Crystal, Space group, Method, Heat of formation [eV per atom]
HfNZr3, Cm, DFT (r2SCAN), -0.80
CaRu2GeAs, I4mm, DFT (r2SCAN), -0.67
FeInRh2, P4/mmm, DFT (r2SCAN), -0.37
La6CoPd2Pt, P21/c, DFT (r2SCAN), -0.57
Ba3BiGe2, Pmc21, DFT (r2SCAN), -0.82
Ge4LiNaO9, Pca21, DFT (r2SCAN), -1.93
PbThV2O8, I-4m2, DFT (r2SCAN), -2.82
CTi2, Pnma, DFT (r2SCAN), -0.73
PrPt2, Fd-3m, DFT (r2SCAN), -1.11
F2OTc, Pnna, DFT (r2SCAN), -2.06
Sr2BiF, Cmce, r2SCAN+rVV10, -2.23
C20H15N3O2, P-1, r2SCAN+rVV10, -0.08
Ca3MgO4, P4/mmm, DFT (r2SCAN), -3.07
Mg2Sb3Sr2, C2/m, r2SCAN+rVV10, -0.98
Ba13Bi11O36, P-1, DFT (r2SCAN), -2.03
Au4GeLa, Cmcm, DFT (r2SCAN), -0.46
Cl2Cs5O4Ta, Amm2, r2SCAN+rVV10, -2.37
C2IrLa, Cc, DFT (r2SCAN), -0.42
Mo6TaV, P4/mmm, DFT (r2SCAN), -0.10
A-site-ordered BaMn2O6Pr, -, r2SCAN+U, -2.74
BaNiIrP2, I-4m2, DFT (r2SCAN), -0.90
AuGa10La2, I4/mmm, DFT (r2SCAN), -0.51
PtInBi, F-43m, DFT (r2SCAN), -0.36
Cu5Zn4, I4/mmm, DFT (r2SCAN), -0.08